Simulation summary

GdRuPd in Imma; DFT-PBEsol; net magnetization: 2.34 μ_B/atom
Ir2PtNi in I-4m2; PET-OMat-S (machine-learned potential); C44: 140.3 GPa; highest Γ-point phonon frequency of the simulation cell: 218.8 cm^-1; VRH Poisson's ratio: 0.303; longitudinal sound speed in the polycrystalline material: 4.775 km/s; polycrystalline shear wave velocity: 2.539 km/s; Debye temperature from elastic constants: 351.2 K
Y2PtAl in Amm2; DFT (LDA) (remark: doubtful: it includes the strain energy of another functional's geometry); formation energy per atom: -0.80 eV/atom
ordered Ba0.25Sr0.5Ca0.25Ir in Pm, 1 + 1 superlattice; DFT (LDA); density of electronic states g(E) within roughly 0.4 eV on either side of the Fermi level: 0.557 states/eV per atom